r2SCAN predicts that Ba2YbBiO6 [R-3] has a density of 8.03 g/cm³, an energy above competing phases of -92 meV/atom and a cohesive energy of 5.12 eV/atom. r2SCAN gives CoFeThAs2 [P4/nmm, tetragonal] a net moment of 0.00 μB per atom. HSE06 gives Al2BaSe4 [Cccm, orthorhombic] a volume of 29.3 Å³ per atom. PBE predicts that NaBH4 [P63mc] has a volume of 9.5 Å³ per atom. PBE gives CrMnNaCl6 [R3, rhombohedral] an energy of formation of -1.29 eV per atom. r2SCAN predicts that LiFeO2 [Pmmn] has a calculated least direct gap of 1.54 eV. r2SCAN predicts that AlEuSi [P-6m2, hexagonal] has a largest atomic moment of 6.82 μB, a magnetisation of 0.00 T, a size of the spin polarisation at Fermi level of 0.0 % and a lead of parallel spins over the best other order of -9 meV per magnetic atom. PBE gives Ni4Sc2LuSb3 [P3m1, trigonal] an energy of formation of -0.71 eV per atom. DD-r²SCANH with spin-orbit coupling predicts that CsAu3S2 [Cmcm] has an excess of the least direct gap over the band gap by DD-r2SCANH of 0.28 eV. r2SCAN gives SnNi2Hf2 [Ama2, orthorhombic] a volume of 17.8 Å³ per atom. r²SCAN+U gives K2LiMnF6 [I4/mmm] a bulk modulus of 52 GPa. r2SCAN gives BaTl2Te2 [R-3m, rhombohedral] an electronic permittivity by r2SCAN of 8.82. r2SCAN gives MgK4Te3O12 [R-3m, rhombohedral] a volume of 14.4 Å³ per atom. PBE gives Cs2MnP2 [Ibam] a volume of 33.5 Å³ per atom. r2SCAN predicts that ReOCl3 [P2/m] has a volume of 22.4 Å³ per atom. r2SCAN gives AuRhCsAs [P4/nmm, tetragonal] an energy of formation of -0.54 eV per atom. r2SCAN predicts that Ir2Ta2HfB2 [Cmmm, orthorhombic] has a density of 16.76 g/cm³, an energy above competing phases of 97 meV/atom, a cohesive energy of 7.80 eV/atom and a states at Fermi level of 0.36 per eV per atom. r²SCAN+U gives Cr3TlO8 [C2/m, monoclinic] a net moment of 0.00 μB per atom. r²SCAN linear response gives CaCoN [P4/mmm] (transition: Néel) a Curie-Weiss temperature by linear response of -701 K, a magnon bandwidth by linear response of 581 meV and a magnon speed by linear response of 286.7 km/s. r²SCAN+U predicts that CoVF8 [P21] has a density of 3.19 g/cm³ and an energy above competing phases of 6 meV/atom. r²SCAN+rVV10 gives CmBO3 [Pna21, orthorhombic] a largest atomic moment of 6.32 μB, a magnetisation of 0.00 T and a lead of parallel spins over the best other order of -8.9 meV per magnetic atom. r²SCAN+U gives MoFeY2O7 [Imma, orthorhombic] a volume of 12.0 Å³ per atom. r2SCAN predicts that AcAsOSe2 [P21/m, monoclinic] has a calculated band gap of 0.53 eV. HSEsol gives Y4Si2BrCl3 [P3m1] an energy of formation of -1.73 eV per atom.